Calculated properties

Sc-In compound Sc5In2 (space group R-3m) | r²SCAN | interband contribution to ε_2 at 0.5 eV: 57 | interband contribution to ε_2 at 0.75 eV: 39 | interband contribution to ε_2 at 1 eV: 31 | interband contribution to ε_2 at 1.25 eV: 25 | interband contribution to ε_2 at 1.5 eV: 22 | interband contribution to ε_2 at 2 eV: 20
W2Be17 (space group R-3m) | r²SCAN | interband contribution to ε_2 at 3 eV: 13 | interband contribution to ε_2 at 5 eV: 12
Ca2Ru2Al (space group Immm) | r²SCAN | interband contribution to ε_2 at 0.5 eV: 26 | interband contribution to ε_2 at 0.75 eV: 14 | interband contribution to ε_2 at 1 eV: 19 | interband contribution to ε_2 at 1.25 eV: 19 | interband contribution to ε_2 at 1.5 eV: 20 | interband contribution to ε_2 at 2 eV: 19
BaMg3Pt2 (space group C2/m) | r²SCAN | interband contribution to ε_2 at 0.5 eV: 79 | interband contribution to ε_2 at 0.75 eV: 61 | interband contribution to ε_2 at 1 eV: 40 | interband contribution to ε_2 at 1.25 eV: 30 | interband contribution to ε_2 at 1.5 eV: 22 | interband contribution to ε_2 at 2 eV: 13
shandite-type Ni3In2Se2 | r²SCAN | interband contribution to ε_2 at 0.5 eV: 42 | interband contribution to ε_2 at 0.75 eV: 23 | interband contribution to ε_2 at 1 eV: 14 | interband contribution to ε_2 at 1.25 eV: 11 | interband contribution to ε_2 at 1.5 eV: 11 | interband contribution to ε_2 at 2 eV: 14
La-Pt-Sn compound LaPt2Sn2 (space group P21/m) | r²SCAN | interband contribution to ε_2 at 0.5 eV: 59 | interband contribution to ε_2 at 0.75 eV: 47 | interband contribution to ε_2 at 1 eV: 32 | interband contribution to ε_2 at 1.25 eV: 26 | interband contribution to ε_2 at 1.5 eV: 19 | interband contribution to ε_2 at 2 eV: 15
La2Zn5Si (space group Cmcm) | r²SCAN | interband contribution to ε_2 at 0.5 eV: 74 | interband contribution to ε_2 at 0.75 eV: 40 | interband contribution to ε_2 at 1 eV: 29 | interband contribution to ε_2 at 1.25 eV: 26 | interband contribution to ε_2 at 1.5 eV: 25 | interband contribution to ε_2 at 2 eV: 23
VWRuPt (space group Pmmm) | r²SCAN | interband contribution to ε_2 at 3 eV: 25 | interband contribution to ε_2 at 5 eV: 11